Relaxed structures from a DFT study of Hf(NMe2)4 adsorbed on GaAs(110), with one OH on each top Ga and one H on each top As

They can include metastable forms and reference structures, such as a clean host or a free molecule. Learned potentials proposed many of the starting structures, and made any amorphous part.

A slab (As30C8Ga30H48HfN4O12), relaxed in r2SCAN+rVV10 with the first 42 atoms held:
133
Lattice="11.9803 0 0 0 11.2952 0 0 0 36" pbc="T T F"
H 0.693 4.458 5.005
H 4.683 4.457 5.003
H 8.671 4.458 5
H 0.688 10.106 5.002
H 4.677 10.106 5
H 8.676 10.107 5.001
O 3.862 4.509 5.504
O 7.853 4.507 5.505
O 11.853 4.505 5.507
O 3.858 10.156 5.505
O 7.857 10.155 5.505
O 11.848 10.156 5.504
H 2.028 2.266 5.864
H 6.022 2.264 5.863
H 10.014 2.266 5.864
H 2.027 7.912 5.863
H 6.022 7.912 5.863
H 10.016 7.911 5.863
Ga 0.007 5.607 6.942
Ga 4 5.609 6.94
Ga 7.993 5.608 6.941
Ga 0.006 11.257 6.94
Ga 3.999 11.257 6.94
Ga 7.994 11.256 6.94
As 2.003 1.36 7.065
As 5.997 1.359 7.064
As 9.991 1.36 7.066
As 2.004 7.007 7.065
As 5.997 7.007 7.065
As 9.991 7.006 7.065
Ga 1.995 2.848 9.015
Ga 5.989 2.847 9.014
Ga 9.982 2.848 9.015
As 0 4.254 8.992
As 3.993 4.253 8.988
As 7.986 4.253 8.988
Ga 1.995 8.495 9.015
Ga 5.989 8.495 9.014
Ga 9.983 8.493 9.014
As -0.001 9.901 8.988
As 3.993 9.901 8.988
As 7.987 9.9 8.988
Ga 11.97 0.017 10.979
As 1.999 1.401 10.972
As 6.011 1.388 10.973
As 9.953 1.389 10.976
Ga 7.988 5.65 10.996
Ga 4.014 5.678 10.972
Ga 11.963 5.673 10.986
As 1.996 7.061 10.988
As 6.01 7.085 11.014
As 9.967 7.089 11.005
Ga 4.005 11.29 11.001
Ga 7.975 11.205 11.071
Ga 6.006 2.805 12.94
Ga 9.99 2.812 12.941
Ga 1.993 2.878 12.898
As 4.01 4.223 12.927
Ga 9.864 8.626 12.918
As 7.996 4.227 13.013
As 11.968 4.254 12.975
Ga 1.973 8.5 12.954
Ga 6.118 8.535 13
As 4.019 9.838 12.984
As 11.96 9.902 12.965
As 7.969 10.098 13.246
As 2.024 1.405 14.829
As 9.972 7.084 14.818
Ga 3.958 5.557 14.94
As 5.99 6.911 14.917
As 1.982 6.991 14.888
As 5.881 1.473 15.01
As 10.117 1.483 15.012
Ga 11.92 5.654 14.988
Ga 0.07 11.241 15
Ga 3.969 11.216 14.971
Ga 8.059 5.594 15.058
H 5.346 2.549 15.93
H 10.627 2.567 15.94
Ga 7.995 1.038 16.118
H 2.065 2.283 16.054
H 2.038 7.865 16.112
H 10.017 7.894 16.088
H 5.878 7.735 16.172
H 7.739 9.212 16.242
O 3.803 4.421 16.363
O 3.747 10.113 16.415
O 11.534 4.714 16.513
O 0.301 10.206 16.479
O 8.396 4.612 16.588
H 1.25 10.082 16.621
H 9.35 4.667 16.766
H 9.929 10.065 16.831
H 0.324 4.319 16.934
H 6.269 9.977 16.871
C 7.302 9.715 17.114
H 3.99 4.862 17.197
H 3.936 10.567 17.243
H 8.042 3.169 17.341
N 8.069 10.915 17.459
O 7.916 2.216 17.589
C 9.483 10.565 17.695
H 10.074 0.168 17.894
H 7.285 9.002 17.942
H 4.018 2.64 18.052
H 5.612 3.303 18.4
H 9.588 9.897 18.552
H 3.418 0.47 18.782
C 4.824 2.658 18.798
N 5.329 1.322 19.051
Hf 7.332 0.956 19.236
C 4.259 0.454 19.495
H 7.65 3.98 19.471
H 4.607 10.719 19.599
H 4.424 3.127 19.712
H 8.4 8.877 19.698
H 9.324 4.051 20.029
C 8.317 3.685 20.284
N 7.365 10.567 20.407
H 3.836 0.767 20.463
N 8.302 2.251 20.495
C 7.829 9.211 20.56
H 6.991 8.509 20.695
H 7.994 4.225 21.187
H 8.475 9.105 21.445
H 10.178 2.247 21.47
H 6.286 0.704 21.553
C 9.144 1.898 21.619
C 6.639 10.96 21.613
H 9.175 0.817 21.758
H 5.756 10.326 21.778
H 7.275 10.896 22.507
H 8.786 2.355 22.556

A slab (As30C8Ga30H48HfN4O12), relaxed in r2SCAN+rVV10 with the first 42 atoms held:
133
Lattice="11.9803 0 0 0 11.2952 0 0 0 36" pbc="T T F"
H 0.693 4.458 5.005
H 4.683 4.457 5.003
H 8.671 4.458 5
H 0.688 10.106 5.002
H 4.677 10.106 5
H 8.676 10.107 5.001
O 3.862 4.509 5.504
O 7.853 4.507 5.505
O 11.853 4.505 5.507
O 3.858 10.156 5.505
O 7.857 10.155 5.505
O 11.848 10.156 5.504
H 2.028 2.266 5.864
H 6.022 2.264 5.863
H 10.014 2.266 5.864
H 2.027 7.912 5.863
H 6.022 7.912 5.863
H 10.016 7.911 5.863
Ga 0.007 5.607 6.942
Ga 4 5.609 6.94
Ga 7.993 5.608 6.941
Ga 0.006 11.257 6.94
Ga 3.999 11.257 6.94
Ga 7.994 11.256 6.94
As 2.003 1.36 7.065
As 5.997 1.359 7.064
As 9.991 1.36 7.066
As 2.004 7.007 7.065
As 5.997 7.007 7.065
As 9.991 7.006 7.065
Ga 1.995 2.848 9.015
Ga 5.989 2.847 9.014
Ga 9.982 2.848 9.015
As 0 4.254 8.992
As 3.993 4.253 8.988
As 7.986 4.253 8.988
Ga 1.995 8.495 9.015
Ga 5.989 8.495 9.014
Ga 9.983 8.493 9.014
As -0.001 9.901 8.988
As 3.993 9.901 8.988
As 7.987 9.9 8.988
Ga 0.004 -0.001 11
Ga 7.977 0.02 10.971
As 2.016 1.388 10.977
As 5.962 1.398 10.988
As 9.983 1.408 10.981
Ga 0.006 5.659 10.994
Ga 3.991 5.67 10.965
Ga 7.98 5.663 10.991
As 2.001 7.079 10.999
As 5.982 7.081 11.001
As 9.984 7.067 10.999
Ga 3.989 11.212 11.068
Ga 2.024 2.824 12.933
Ga 5.974 2.85 12.941
Ga 5.878 8.593 12.931
As 7.957 9.898 12.944
Ga 9.971 2.823 12.959
As 7.982 4.246 12.99
As 11.978 4.207 12.971
As 3.989 4.263 12.96
Ga 9.972 8.517 12.966
Ga 2.103 8.551 12.956
As 0.027 9.874 12.998
As 3.982 10.076 13.227
As 9.988 1.312 14.898
As 1.978 6.965 14.866
As 9.969 6.993 14.896
As 5.971 7.056 14.863
As 1.955 1.506 15.019
Ga 4.012 5.61 15.002
Ga 7.94 5.637 15.012
Ga 11.963 5.566 14.984
Ga 0.056 11.237 15.027
Ga 7.945 11.209 14.983
As 6.111 1.587 15.063
H 1.421 2.588 15.935
H 6.692 2.679 15.936
H 10.011 2.231 16.095
H 1.887 7.858 16.074
H 6.004 7.888 16.124
H 9.955 7.867 16.124
H 4.591 9.791 16.055
Ga 4.035 0.945 16.168
O 7.983 9.947 16.279
O 4.129 4.469 16.426
O 11.872 4.458 16.439
O 7.742 4.642 16.539
O 0.167 10.256 16.559
O 4.388 10.453 16.725
H 5.026 4.507 16.781
H 11.296 9.861 16.776
H 8.597 4.39 16.904
H 7.526 10.23 17.094
H 0.394 4.807 17.182
H 3.049 8.585 17.549
H 3.916 7.065 17.846
H 8.502 0.856 17.956
H 2.124 11.169 18.012
N 3.819 1.175 18.128
H 1.721 1.587 18.127
H 6.928 1.611 18.195
C 3.495 7.963 18.324
H 3.489 3.259 18.372
C 2.423 0.82 18.474
H 5.168 2.756 18.527
C 7.642 0.911 18.639
C 4.14 2.466 18.751
Hf 5.014 10.662 18.845
N 7.046 10.896 18.842
H 8.91 9.903 18.863
H 2.685 7.621 18.987
N 4.494 8.71 19.054
H 7.567 8.98 19.538
C 7.993 9.981 19.462
H 2.323 0.738 19.561
H 8.001 1.35 19.582
H 4.028 2.388 19.836
H 5.564 7.045 19.804
C 5.017 7.93 20.161
H 8.275 10.319 20.469
H 4.207 7.573 20.814
H 5.694 8.527 20.776
N 4.638 11.128 20.814
H 6.256 1.16 21.038
H 2.942 9.902 20.994
C 5.425 0.747 21.614
C 3.525 10.614 21.583
H 2.845 0.121 21.916
H 4.826 1.594 21.987
H 5.848 0.246 22.499
H 3.87 10.097 22.492

A slab (As30C8Ga30H48HfN4O12), relaxed in r2SCAN+rVV10 with the first 42 atoms held:
133
Lattice="11.9803 0 0 0 11.2952 0 0 0 36" pbc="T T F"
H 0.693 4.458 5.005
H 4.683 4.457 5.003
H 8.671 4.458 5
H 0.688 10.106 5.002
H 4.677 10.106 5
H 8.676 10.107 5.001
O 3.862 4.509 5.504
O 7.853 4.507 5.505
O 11.853 4.505 5.507
O 3.858 10.156 5.505
O 7.857 10.155 5.505
O 11.848 10.156 5.504
H 2.028 2.266 5.864
H 6.022 2.264 5.863
H 10.014 2.266 5.864
H 2.027 7.912 5.863
H 6.022 7.912 5.863
H 10.016 7.911 5.863
Ga 0.007 5.607 6.942
Ga 4 5.609 6.94
Ga 7.993 5.608 6.941
Ga 0.006 11.257 6.94
Ga 3.999 11.257 6.94
Ga 7.994 11.256 6.94
As 2.003 1.36 7.065
As 5.997 1.359 7.064
As 9.991 1.36 7.066
As 2.004 7.007 7.065
As 5.997 7.007 7.065
As 9.991 7.006 7.065
Ga 1.995 2.848 9.015
Ga 5.989 2.847 9.014
Ga 9.982 2.848 9.015
As 0 4.254 8.992
As 3.993 4.253 8.988
As 7.986 4.253 8.988
Ga 1.995 8.495 9.015
Ga 5.989 8.495 9.014
Ga 9.983 8.493 9.014
As -0.001 9.901 8.988
As 3.993 9.901 8.988
As 7.987 9.9 8.988
Ga 3.995 0.015 10.989
Ga 7.995 0.002 10.987
As 1.974 1.391 10.979
As 5.996 1.414 10.986
As 10.001 1.395 10.979
Ga 3.984 5.656 10.994
Ga 7.992 5.665 10.99
Ga 11.977 5.667 10.973
As 1.99 7.079 10.988
As 5.985 7.064 10.997
As 9.991 7.079 11.008
Ga 11.971 11.219 11.064
Ga 1.971 2.832 12.934
Ga 9.998 2.835 12.934
Ga 1.89 8.616 12.889
Ga 5.986 2.834 12.964
As 3.984 4.235 12.995
As 7.989 4.233 12.981
As 11.977 4.258 12.972
Ga 5.987 8.505 12.969
Ga 10.108 8.545 12.975
As 3.978 9.9 12.983
As 8.022 9.857 12.958
As 11.973 10.087 13.223
As 2.002 7.087 14.787
As 5.995 1.311 14.892
As 6.003 6.987 14.912
As 10.028 6.969 14.924
As 2.05 1.518 15.02
As 9.871 1.538 15.027
Ga 0.086 5.603 15.018
Ga 8.011 5.58 15.009
Ga 3.947 5.655 14.995
Ga 3.942 11.246 15.024
Ga 8.023 11.195 14.976
H 2.598 2.6 15.923
H 9.296 2.623 15.914
H 2.035 7.954 16.015
H 6.047 2.213 16.102
H 6.036 7.878 16.128
Ga 11.945 0.954 16.151
H 10 7.846 16.155
H 11.952 9.728 16.178
O 7.961 10 16.334
O 7.937 4.445 16.445
O 0.371 4.507 16.452
O 3.594 4.707 16.526
O 3.841 10.273 16.559
H 1.31 4.559 16.685
H 4.707 9.938 16.816
O 11.875 10.467 16.79
H 4.384 4.319 16.916
H 8.609 10.176 17.039
H 8.261 4.867 17.247
H 1.98 9.18 17.822
N 11.906 1.372 18.083
H 1.682 2.583 18.129
H 11.33 3.418 18.069
H 9.991 2.268 18.163
H 1.599 7.484 18.21
H 1.973 0.841 18.288
C 11.011 2.465 18.502
H 7.918 8.66 18.477
C 1.293 1.656 18.564
C 1.653 8.506 18.615
H 7.372 11.046 18.645
H 9.565 8.116 18.822
N 9.291 10.204 18.93
Hf 11.301 10.621 18.924
C 8.799 8.841 19.106
H 8.611 0.897 19.162
N 0.387 8.92 19.175
C 8.256 11.165 19.286
H 2.444 8.498 19.383
H 11.011 2.544 19.594
H 1.289 1.756 19.653
H 11.779 7.04 19.945
H 8.514 8.648 20.151
C 11.976 8.068 20.282
H 7.934 11.045 20.33
N 11.642 0.003 20.842
H 11.07 8.442 20.768
H 0.783 8.019 21.049
H 1.592 10.473 20.961
H 9.801 0.987 21.14
C 0.901 11.073 21.557
C 10.745 0.797 21.653
H 1.408 0.723 21.81
H 11.182 1.775 21.918
H 0.727 10.546 22.507
H 10.508 0.291 22.602

A slab (As30C8Ga30H48HfN4O12), relaxed in r2SCAN+rVV10 with the first 42 atoms held:
133
Lattice="11.9803 0 0 0 11.2952 0 0 0 36" pbc="T T F"
H 0.693 4.458 5.005
H 4.683 4.457 5.003
H 8.671 4.458 5
H 0.688 10.106 5.002
H 4.677 10.106 5
H 8.676 10.107 5.001
O 3.862 4.509 5.504
O 7.853 4.507 5.505
O 11.853 4.505 5.507
O 3.858 10.156 5.505
O 7.857 10.155 5.505
O 11.848 10.156 5.504
H 2.028 2.266 5.864
H 6.022 2.264 5.863
H 10.014 2.266 5.864
H 2.027 7.912 5.863
H 6.022 7.912 5.863
H 10.016 7.911 5.863
Ga 0.007 5.607 6.942
Ga 4 5.609 6.94
Ga 7.993 5.608 6.941
Ga 0.006 11.257 6.94
Ga 3.999 11.257 6.94
Ga 7.994 11.256 6.94
As 2.003 1.36 7.065
As 5.997 1.359 7.064
As 9.991 1.36 7.066
As 2.004 7.007 7.065
As 5.997 7.007 7.065
As 9.991 7.006 7.065
Ga 1.995 2.848 9.015
Ga 5.989 2.847 9.014
Ga 9.982 2.848 9.015
As 0 4.254 8.992
As 3.993 4.253 8.988
As 7.986 4.253 8.988
Ga 1.995 8.495 9.015
Ga 5.989 8.495 9.014
Ga 9.983 8.493 9.014
As -0.001 9.901 8.988
As 3.993 9.901 8.988
As 7.987 9.9 8.988
Ga 0.005 0.004 10.986
As 2.001 1.413 10.99
As 5.985 1.4 10.969
As 9.986 1.408 10.996
Ga 3.994 5.669 10.979
Ga 7.99 5.655 10.986
Ga 11.971 5.654 10.999
As 1.991 7.069 10.998
As 5.994 7.074 11.006
As 9.98 7.077 10.996
Ga 3.99 11.275 11.015
Ga 7.984 11.293 10.998
Ga 1.989 2.875 12.942
Ga 5.993 2.865 12.904
Ga 9.986 2.812 12.994
As 8.005 4.239 12.969
As 3.994 4.258 12.961
As 11.964 4.258 13.007
Ga 1.994 8.477 12.997
Ga 5.993 8.458 13.029
Ga 9.983 8.531 12.962
As 0.012 9.906 12.988
As 3.997 9.883 13.044
As 7.967 9.906 13.019
As 1.997 1.405 14.885
As 5.957 1.429 14.86
As 2.024 6.968 14.942
As 9.983 7.056 14.897
Ga 7.907 0.01 15.037
As 9.985 1.308 14.959
Ga 4.042 5.562 15.022
Ga 8.041 5.568 15.023
Ga 11.953 5.638 15.047
As 6.036 6.966 14.981
Ga 0.047 11.247 15.038
Ga 3.988 0 15.059
H 5.974 2.404 15.999
H 10.005 2.236 16.143
H 2.023 2.304 16.093
H 2.036 7.884 16.138
H 9.99 7.938 16.122
H 6.094 7.814 16.262
O 3.941 4.323 16.357
O 8.233 4.405 16.406
O 11.61 4.596 16.501
O 0.162 10.112 16.452
O 3.932 10.325 16.577
O 7.726 10.263 16.557
H 9.144 4.43 16.729
H 1.041 10.15 16.848
H 0.422 4.276 16.942
H 8.602 9.979 16.92
H 4.324 4.636 17.183
H 4.593 10.671 17.224
H 4.352 6.962 17.582
H 6.548 5.894 17.689
H 7.001 1.413 17.836
H 5.348 1.986 18.094
H 10.699 11.13 18.14
H 4.124 8.574 18.24
H 9.107 0.601 18.281
H 7.919 6.789 18.321
N 6.111 7.876 18.309
C 6.844 6.633 18.449
C 4.683 7.648 18.382
C 6.147 1.356 18.516
Hf 7.027 9.667 18.742
N 9.126 9.829 18.717
C 9.765 11.138 18.719
N 5.709 11.28 18.698
H 10.928 8.736 18.834
H 3.724 0.495 19.228
H 4.387 7.187 19.336
H 6.684 6.166 19.432
H 9.493 7.877 19.414
C 9.977 8.855 19.372
H 6.446 1.82 19.47
C 4.589 11.244 19.632
H 10.012 0.174 19.741
H 4.269 10.218 19.823
H 10.213 9.148 20.407
H 4.851 0.4 20.599
N 6.939 9.396 20.768
H 8.003 11.208 20.945
H 5.827 7.638 20.988
C 6.274 8.424 21.596
C 7.548 10.435 21.574
H 5.472 8.878 22.201
H 8.341 10.042 22.229
H 6.812 10.935 22.222
H 6.969 7.944 22.304

A slab (As30C8Ga30H48HfN4O12), relaxed in r2SCAN+rVV10 with the first 42 atoms held:
133
Lattice="11.9803 0 0 0 11.2952 0 0 0 36" pbc="T T F"
H 0.693 4.458 5.005
H 4.683 4.457 5.003
H 8.671 4.458 5
H 0.688 10.106 5.002
H 4.677 10.106 5
H 8.676 10.107 5.001
O 3.862 4.509 5.504
O 7.853 4.507 5.505
O 11.853 4.505 5.507
O 3.858 10.156 5.505
O 7.857 10.155 5.505
O 11.848 10.156 5.504
H 2.028 2.266 5.864
H 6.022 2.264 5.863
H 10.014 2.266 5.864
H 2.027 7.912 5.863
H 6.022 7.912 5.863
H 10.016 7.911 5.863
Ga 0.007 5.607 6.942
Ga 4 5.609 6.94
Ga 7.993 5.608 6.941
Ga 0.006 11.257 6.94
Ga 3.999 11.257 6.94
Ga 7.994 11.256 6.94
As 2.003 1.36 7.065
As 5.997 1.359 7.064
As 9.991 1.36 7.066
As 2.004 7.007 7.065
As 5.997 7.007 7.065
As 9.991 7.006 7.065
Ga 1.995 2.848 9.015
Ga 5.989 2.847 9.014
Ga 9.982 2.848 9.015
As 0 4.254 8.992
As 3.993 4.253 8.988
As 7.986 4.253 8.988
Ga 1.995 8.495 9.015
Ga 5.989 8.495 9.014
Ga 9.983 8.493 9.014
As -0.001 9.901 8.988
As 3.993 9.901 8.988
As 7.987 9.9 8.988
Ga 0.001 0.009 10.991
As 2.001 1.405 11.005
As 5.985 1.408 10.973
As 9.974 1.412 10.99
Ga 3.979 5.647 10.989
Ga 0.017 5.654 11.006
Ga 7.985 5.668 10.978
As 2.001 7.085 11.006
As 5.982 7.056 10.976
As 9.988 7.074 10.996
Ga 3.997 11.28 11.007
Ga 7.971 11.289 11.001
Ga 5.995 2.86 12.922
Ga 9.967 2.91 12.916
Ga 2.02 2.776 13.03
As 0.031 4.229 13.009
As 3.977 4.235 12.97
As 7.971 4.295 12.975
Ga 5.993 8.365 13.029
Ga 1.998 8.494 13.012
Ga 9.97 8.529 12.963
As 0 9.905 13.009
As 4.035 9.861 13.022
As 7.939 9.892 13.022
Ga 4.305 0.089 14.924
Ga 7.816 0.208 14.871
As 9.949 1.43 14.855
As 1.987 6.948 14.928
As 9.911 7.014 14.868
As 2.053 1.208 15.008
Ga 4.071 5.607 14.999
Ga 11.899 5.622 15.024
Ga 7.843 5.654 15.034
Ga 11.883 11.261 15.046
As 5.987 1.764 15.056
As 5.935 7.135 15.106
H 9.959 2.345 16.052
H 1.997 7.865 16.135
H 9.989 7.924 16.073
H 5.119 9.406 16.051
H 2.072 2.176 16.169
H 4.49 3.788 16.388
O 4.992 10.297 16.43
O 3.867 4.522 16.462
O 8.071 4.604 16.529
O 11.618 4.637 16.536
O 11.387 10.303 16.537
O 7.861 10.592 16.618
H 9.02 4.504 16.684
H 11.943 9.533 16.693
H 0.447 4.219 16.85
H 8.764 10.273 16.761
H 6.147 8.142 17.095
H 6.998 1.912 17.166
H 3.171 10.319 17.86
H 8.323 8.056 18.023
N 6.238 8.348 18.11
N 6.888 1.716 18.169
H 4.873 2.365 18.178
H 7.385 6.562 18.177
Hf 6.338 10.681 18.192
H 8.983 1.534 18.345
H 6.082 3.672 18.26
H 4.146 8.214 18.324
H 4.994 6.662 18.47
C 7.451 7.607 18.5
C 5.834 2.662 18.598
H 8.353 3.162 18.659
C 5.04 7.73 18.712
H 9.441 10.713 18.692
H 2.663 0.447 18.782
C 8.169 2.094 18.801
C 3.223 10.796 18.836
N 4.603 11.021 19.235
H 7.581 7.65 19.579
H 2.702 10.159 19.566
H 5.761 2.651 19.683
C 9.084 10.386 19.669
H 5.067 7.86 19.795
N 7.633 10.381 19.76
H 8.13 1.856 19.864
H 9.498 9.383 19.852
H 9.529 11.057 20.418
C 4.606 0.375 20.537
H 4.005 1.295 20.519
H 5.617 0.639 20.852
H 6.173 9.702 21.125
C 7.246 9.879 21.067
H 7.756 8.933 21.299
H 4.17 11.018 21.309
H 7.519 10.584 21.867

A slab (As30Ga30H24O12), relaxed in r2SCAN+rVV10 with the first 42 atoms held:
96
Lattice="11.9803 0 0 0 11.2952 0 0 0 29" pbc="T T F"
H 0.693 4.458 5.005
H 4.683 4.457 5.003
H 8.671 4.458 5
H 0.688 10.106 5.002
H 4.677 10.106 5
H 8.676 10.107 5.001
O 3.862 4.509 5.504
O 7.853 4.507 5.505
O 11.853 4.505 5.507
O 3.858 10.156 5.505
O 7.857 10.155 5.505
O 11.848 10.156 5.504
H 2.028 2.266 5.864
H 6.022 2.264 5.863
H 10.014 2.266 5.864
H 2.027 7.912 5.863
H 6.022 7.912 5.863
H 10.016 7.911 5.863
Ga 0.007 5.607 6.942
Ga 4 5.609 6.94
Ga 7.993 5.608 6.941
Ga 0.006 11.257 6.94
Ga 3.999 11.257 6.94
Ga 7.994 11.256 6.94
As 2.003 1.36 7.065
As 5.997 1.359 7.064
As 9.991 1.36 7.066
As 2.004 7.007 7.065
As 5.997 7.007 7.065
As 9.991 7.006 7.065
Ga 1.995 2.848 9.015
Ga 5.989 2.847 9.014
Ga 9.982 2.848 9.015
As 0 4.254 8.992
As 3.993 4.253 8.988
As 7.986 4.253 8.988
Ga 1.995 8.495 9.015
Ga 5.989 8.495 9.014
Ga 9.983 8.493 9.014
As -0.001 9.901 8.988
As 3.993 9.901 8.988
As 7.987 9.9 8.988
Ga 7.986 5.684 10.948
Ga 4.01 0.003 10.991
Ga 11.963 0.005 10.991
As 1.997 1.398 10.985
As 6.018 1.38 10.972
As 9.955 1.381 10.975
Ga -0.001 5.681 10.978
Ga 3.992 5.68 10.978
As 1.996 7.093 10.998
As 5.995 7.087 11.012
As 9.977 7.087 11.011
Ga 7.987 11.179 11.095
Ga 1.988 2.842 12.944
Ga 5.96 2.819 12.92
Ga 10.02 2.827 12.921
As 7.986 4.19 12.879
As 0.009 4.266 12.958
As 3.981 4.252 12.957
Ga 6.126 8.544 12.989
Ga 9.847 8.541 12.989
Ga 2.001 8.566 12.952
As 4.055 9.887 12.993
As 11.922 9.882 12.989
As 7.988 10.075 13.282
As 1.986 1.332 14.884
Ga 7.996 5.5 14.89
As 6.006 6.924 14.922
As 9.974 6.929 14.918
As 1.995 7.065 14.867
Ga 0.047 5.604 15.016
Ga 3.942 5.599 14.987
Ga 4.014 11.224 15.031
Ga 11.926 11.223 15.014
As 5.859 1.621 15.061
As 10.114 1.648 15.074
H 5.11 2.71 15.81
H 10.869 2.729 15.827
H 2.008 2.231 16.093
H 1.983 7.92 16.105
Ga 7.98 2.084 16.185
O 8.008 4.074 16.197
H 6.064 7.772 16.168
H 9.904 7.768 16.167
O 3.684 4.465 16.406
O 0.023 10.074 16.419
O 0.146 4.553 16.494
O 4.061 10.171 16.506
H 1.073 4.414 16.73
H 3.187 10.106 16.907
H 8.122 4.322 17.123
H 3.949 4.853 17.245
H 11.677 10.462 17.236
O 8.04 1.901 17.976
H 7.343 1.342 18.327
